Computed values

Formula  Space group  System  Theory  Remark  Result
elementary step Ir(CH2CHCH2)(CO)3* → Ir(CH2CHCH)(CO)3* + H* on CH2CHCH2-covered Ir(111) with 3.1 preadsorbed CH2CHCH2 per nm²  -  1.61 nm² surface supercell  r²SCAN+rVV10//rev-vdW-DF2  the same calculation in rev-vdW-DF2 missed its lab check on clean surfaces' barriers; the barrier may be far too high, as the path may not begin at the reactant's lowest pose  transition-state energy referenced to the vapor-phase reactant -3.01 eV
Pd_6/SiO2(101) (α-cristobalite, 2.4 OSiMe3 nm⁻², 2.4 OH nm⁻²)  -  lowest-energy isomer identified, without surface reaction  rev-vdW-DF2  the same calculation in r2SCAN+rVV10 missed its lab check; may include a change of the surface itself; an atom lies within the surface; rests on an intact structure that is metastable against reacting with the surface  −E_form per atom of the adsorbed cluster, relative to isolated adatoms (positive = stable) 0.72 eV; energy required to detach a single atom from the cluster onto the bare surface as an isolated adatom 1.06 eV; reaction energy for dissociation into adsorbed fragments of 4 and 2 atoms 1.76 eV; reaction energy for dissociation into adsorbed fragments of 3 and 3 atoms 2.38 eV
amorphous In-Ga-Zn oxide (In:Ga:Zn = 3:1:2)  -  In atom (with a share of the trapped electrons; neighbours O at 2.18, 2.25, 2.26, 2.36 and 2.43 Å; nearest metal Zn at 2.84 Å; 1.83 Å from the defect) at an O vacancy (charge 0; the missing O was bonded to 1 In and 2 Zn; nearest metals Zn at 1.7 Å, Zn at 1.8 Å, In at 1.8 Å, In at 3.2 Å and Ga at 3.5 Å)  r²SCAN ΔSCF  not checked against measurements; a learned potential made the glass  indium 3d core-level binding energy minus its mean value in the film without defects -0.02 eV
dititanium nitride  P42/mnm  chlorine trapped by the titanium vacancy, Cl neighboring 5 Ti and 4 N, vacancy creation included, reference states: Cl2(g) for added Cl, elemental titanium for removed Ti  r2SCAN  not checked against measurements  solution energy without ZPE correction 2.87 eV; ZPE-corrected solution energy 2.90 eV
near-surface diffusion of F away from the bulk in Co/Si-terminated CoSi2(110)  -  adsorbed fluorine at 4.9 atoms per nm² (4 per cell), only the most loosely bound atom below the surface, moving from its most favorable site between 2.15 and 4.3 Å deep to the most favorable one at most 2.15 Å deep  BEEF-vdW on rescaled rev-vdW-DF2 geometries  not checked against measurements; metastable, as a structure with another adatom moved lies lower  overall barrier height excluding zero-point energy 0.84 eV
ordered Mg0.5Zn0.5Se  P-4m2  Ga atom occupying a Mg lattice site (Ga_Mg), atomically ordered alloy  DD-RSH-CAM  a lower state may be missing; this method missed its lab check  (+1/−1) defect level above the top of the valence band 3.41 eV; (+1/−1) defect level below the bottom of the conduction band 0.34 eV
fluorinated anatase TiO2(001), with 4.7 terminal F per nm²  -  recoil ejection of O from the surface, PKA: O with 3 O–Ti bonds to the surface, depth from topmost atom: 1.90 Å, E_PKA = 13.44 eV, direction: outward normal, cell: 1.28 nm², temperature: 0 K, one trajectory  r²SCAN molecular dynamics  -  restoring force on O at 48.29 fs 1.20 eV/Å; restoring force on O at 65.35 fs 0.70 eV/Å
Ru substituting for Co at the coincidence interface of Si-terminated CoSi2(111) with N-terminated WC-type TaN(0001)  -  one solute atom per 0.86 nm², matched at 7:12 surface cells, rotated by 10.9°, TaN strained by -2.2% and -2.2%  r2SCAN  this method missed its lab check; an idealized interface, with no sites tried inside the TaN; a lower structure may exist; the clean interface may be only metastable; the conductor would break within itself first; the fracture surfaces are metastable  Rice-Wang ΔW_sep per solute, solute retained on the cleaved CoSi2 surface (< 0 embrittling) 0.61 eV; areal change in work of separation caused by the solute (negative if embrittling), solute on the CoSi2 fracture surface 0.11 J m⁻²
CdF2 surface with (111) orientation  -  reaction Cd* + F* + Zn(C2H5)2(g) → Cd(C2H5)* + ZnF(C2H5)(g) at a top Cd atom (originally bonded to 7 F), surface unit cell of 1.50 nm²  r²SCAN+rVV10  not checked against measurements; a state may be metastable  reaction energy of the ligand's uptake 0.86 eV
lanthanum–scandium co-doped tetragonal ZrO2 (P42/nmc), on 3.12% and 3.12% of cation sites respectively, with 1.56% of O sites vacant as compensation  -  zero stress, one Zr30LaScO63 special quasirandom structure (SQS)  HSE06 on r²SCAN+rVV10 geometries  not checked against measurements  calculated band gap (counting any defect levels) 5.57 eV
Mo(NH2)(CO)4(ad) → Mo(NH)(CO)4(ad) + H(ad) on β-Mo2N(001) (Mo/N-terminated)  -  -  harmonic transition-state theory on r²SCAN+rVV10//rev-vdW-DF2  the same calculation in rev-vdW-DF2 missed its lab check on barriers; a ligand is bound by another atom than usual; the barrier may be far too high, as the path may not begin at the reactant's lowest pose  log10 of the forward rate constant in s⁻¹ at 200 °C -2.7; log10 of the forward rate constant in s⁻¹ at 300 °C 0.1; log10 of the forward rate constant in s⁻¹ at 400 °C 2.2
reaction H2* → 2 H* on Rh(211) precovered with 2.2 MeCp per nm²  -  1.78 nm² surface supercell  RPBE//rev-vdW-DF2  any barrier to entering the layer is left out; no saddle, as the path falls straight to the products  maximum energy along the proposed reaction path, relative to the gas-phase reactant 0.04 eV
an O vacancy in amorphous In-Ga-Zn oxide (In:Ga:Zn = 2:3:1)  -  Fermi level at the conduction band minimum, against ½O2  HISS  a learned potential made the glass; not checked against measurements  σ(E_f,min + E_m,LR) over samples, q = +2 0.18 eV
splitting of surface-bound HI into hydrogen and iodine adatoms on the (0001) face of ruthenium precovered with 6.9 chlorine atoms per square nanometer  -  1.02 nm² surface supercell  harmonic transition-state theory on optB88-vdW//rev-vdW-DF2  the same calculation in rev-vdW-DF2 missed its lab check on clean surfaces' barriers  log10 of the forward rate constant in s⁻¹ at 200 °C 11.4; log10 of the forward rate constant in s⁻¹ at 300 °C 11.7; log10 of the forward rate constant in s⁻¹ at 400 °C 12.0; log10 of the reverse reaction rate per site in s⁻¹ at unit coverages and 300 °C 2.3
gas-phase dissociation MnCp(CO)(SMe2)⁺ → MnCp(SMe2) + CO⁺  -  -  ωB97M-V//ωB97X-D3(BJ)  not checked against measurements; a ground state's spin is unsure  ΔE of dissociation at 0 K 9.75 eV
gas-phase dissociative ionization e⁻ + Y(iPr)Cl2 → Y(iPr)Cl + Cl⁺ + 2 e⁻  -  -  ωB97M-V//ωB97X-D3(BJ)  not checked against measurements  reaction threshold energy from thermochemistry at 0 K 18.44 eV